Simulation summary

Within ωB97M-V//ωB97X-D3(BJ), the gas-phase dissociation ZrF4(PH3)⁺ (in loosely held pieces) → ZrF4 + PH3⁺ (remark: not checked against measurements) is found to have a dissociation energy at 0 K of 0.48 eV.
the aqueous cleavage of the Si-O bond of Si(OH)3-OAl(OH)3⁻ (a cluster model of a silicate of Al) by acid hydrolysis with H3O⁺ (3 further explicit waters, etchant at 1 mol/L, associative path) was studied in ωB97M-V/C-PCM//B3LYP-D4 (remark: this method missed its lab check; the change with temperature is unreliable; the metal has fewer neighbors than in many solids, so may react far more easily than its film; the metal may hold too few waters; forms with a further bridge, which can be much lower, were left out), where its log10 of the Eyring rate per bond in s⁻¹ (80 °C, 1 mol/L of etchant) equals -0.5 and its log10 of the Eyring rate per bond in s⁻¹ (160 °C, 1 mol/L of etchant) equals 1.8.
the gas-phase reaction WCl5 + SiH(OSiH3)3 → W(Si(OSiH3)3)Cl4 + HCl (second reactant: a molecular model of a hydride; surface modeled: silica) was studied in ωB97X-D3(BJ) (remark: the new group bends back onto the metal, which a surface may not allow), where its reaction entropy at 298 K and 1 bar equals -41.0 J/(mol K) and its zero-point contribution to the reaction enthalpy equals -3.6 kJ/mol.
CF3C(O)2CHC(CF3)O(a) → CF2C(O)CHC(CF3)(O)O(a) + F(a) on the Cu(111) facet was studied in RPBE//rev-vdW-DF2, where its activation barrier from the adsorbed reactant equals 1.15 eV.
An O atom (in OH; bonded to H, and to Ir of the surface) of reacted acetic acid (split into C2H3O (on Ir and O) and OH (on Ir)) on Ir(111)-(2×2) with 0.25 ML of O in fcc sites (surface coverage 0.98 nm⁻²) was studied in PBEsol ΔSCF on r2SCAN+rVV10 geometries (remark: not checked against measurements; other products may be lower), where its core-level O 1s binding-energy shift (relative to O bonded to H and C in gaseous AcOH, after adding the adsorbate-free surface's work function) equals -4.67 eV.
An O atom (neighbours Zn at 1.96 Å (which has 4 O), Zn at 2.06 Å (5 O), In at 2.11 Å (4 O), In at 2.17 Å (6 O)) in amorphous In-Ga-Zn oxide (In:Ga:Zn = 2:1:2) (defect-free, quenched sample 1) was studied in LAK ΔSCF on r2SCAN geometries (remark: not checked against measurements; a learned potential made the glass), where its core-level O 1s binding-energy shift (relative to its element's mean in the defect-free film) equals 0.30 eV.
Within LAK ΔSCF on r2SCAN geometries, an In atom (with a share of the trapped electrons; neighbours O at 2.07, 2.15, 2.16 and 2.19 Å; nearest metal In at 2.87 Å; 2.19 Å from the defect) at an O vacancy (charge 0; the missing O was bonded to 4 In; nearest metals In at 1.8 Å, In at 2.2 Å, In at 2.3 Å, In at 2.4 Å and Ga at 3.6 Å) in amorphous In-Ga mixed oxide with a molar In-to-Ga ratio of 3:1 (remark: not checked against measurements; a learned potential made the glass) is found to have a core-level In 3d binding-energy shift (relative to its element's mean in the defect-free film) of -0.32 eV.
Within CCSD(T)//PBE0-D3(BJ), the gas-phase reaction TiCl4 + H2O → TiCl3(OH) + HCl (remark: not checked against measurements; the barrier from the reactants' complex may be much higher) is found to have an activation enthalpy at 298 K (one step, from separated reactants) of 44.6 kJ/mol.
pseudomorphic Au on Al(110) (2 monolayers) was studied in r2SCAN+rVV10, where its work function equals 4.62 eV, its shortest distance from the first layer to substrate Al equals 2.67 Å, its magnitude of the top layer's Hirshfeld spin moment per atom equals 0.00 μB and its top layer's d-band centre relative to the Fermi level equals -4.00 eV.
Within optB88-vdW//r2SCAN+rVV10, the reaction MoCl5 → MoCl4* + Cl* at a full inhibitor layer of benzenethiol (bound by PhSH → C6H5* + S* + ½ H2; 2.0 per nm²), less one molecule per cell, on clean (110) facet of W (1.48 nm² surface unit cell) (remark: not checked against measurements; from a constrained structure, not a true saddle) is found to have a transition-state energy (relative to the separated reactants) of -5.14 eV and a shift of the transition-state energy by the inhibitor (inhibited less uninhibited surface, each at its best site) of 0.85 eV.
RuAl (CsCl structure) Σ3 (112)[1-10] STGB containing interstitial O (with 4.59 solute atoms per square nanometre) was studied in r2SCAN, where its shortest O-Al distance equals 1.80 Å, its shortest O-Ru distance equals 2.14 Å, its Bader charge of the O solute equals -1.50 e and its expansion normal to the boundary, relative to the clean one equals 0.20 Å.
OSiO(ads) on NiAl(110) with Al/Ni termination was studied in rev-vdW-DF2, where its shortest bond from adsorbate O to surface Al equals 1.87 Å, its shortest bond from adsorbate Si to surface Ni equals 2.28 Å, its shortest bond from adsorbate Si to surface Al equals 2.53 Å and its O-Si bond length within the adsorbate equals 1.61 Å.
Within r2SCAN-D4/SMD//B3LYP-D4, the breaking of the Sn-O bond in a cluster model of SnO2, Sn(OH)2F-OSn(OH)3, on reaction with OH⁻ in the aqueous phase (hydrolytic pathway, 1 M etchant, 3 added explicit waters) (remark: this method missed its lab check; includes the metal's uptake of water; the metal may hold too few waters; forms with a further bridge, which can be much lower, were left out) is found to have a Gibbs energy of the reactant complex relative to the separated reactants (25 °C) of -159.9 kJ/mol, a Gibbs energy of the transition state relative to the separated reactants (Sn-O breaks, 25 °C) of -115.6 kJ/mol and a Gibbs energy of the product complex relative to the separated reactants (25 °C) of -141.6 kJ/mol.
Al0.75Sc0.25N:P (wurtzite, 4.17% of anion sites substituted) (cell and ions relaxed to zero stress, one Al36Sc12P2N46 SQS cell, single ferroelectric domain) was studied in r2SCAN (remark: not checked against measurements), where its elastic constant C11 equals 317 GPa, its elastic constant C12 equals 142 GPa, its elastic constant C13 equals 117 GPa, its elastic constant C33 equals 263 GPa and its elastic constant C44 equals 99 GPa.
CH3CH(a) → CH3C(a) + H(a) on the Co(0001) facet was studied in RPBE//rev-vdW-DF2, where its activation barrier from the adsorbed reactant equals 0.12 eV.
Within PBE0-D3(BJ)//ωB97X-D3(BJ), the gas-phase dissociative ionization e⁻ + ZrCl4(C2H4) → ZrCl4 + C2H4⁺ + 2 e⁻ (remark: not checked against measurements) is found to have a thermochemical threshold energy at 0 K of 10.43 eV.